Simulation summary

## potassium trichlorocuprate(I) (Pnma)
r2SCAN+rVV10 results
magnetic moment: 0.00 Bohr magnetons per atom

## As3 B4 S4 (P312), (10-12)-oriented surface
r2SCAN+rVV10 results
remark: may be polar
surface energy per unit area: 0.79 J/m2

## B1 N2 Na3 (P21/c), (110)-oriented surface
DFT-r2SCAN results
surface energy per unit area: 0.58 J/m2

## Al2 Ir1 Li1 (Fm-3m)
r2SCAN+rVV10 results
magnetic moment: 0.00 Bohr magnetons per atom

## As1 Ge1 In1 S1 (P63mc)
r2SCAN+rVV10 results
shear modulus: 21 GPa
modulus of elasticity: 52 GPa

## gadolinite-(Y) (Y2Be2FeSi2O10), (010)-oriented surface
DFT-r2SCAN results
surface energy per unit area: 1.42 J/m2

## hexagonal MnPtGa
DFT-r2SCAN results
crystal density: 11.73 g/cm3
energy relative to competing phases: -39 meV/atom
atomization energy per atom: 4.56 eV/atom
DOS at EF: 0.30 per eV per atom

## Al4 Ni3 O9 (C2/m)
DFT-r2SCAN results
shear modulus: 106 GPa
modulus of elasticity: 270 GPa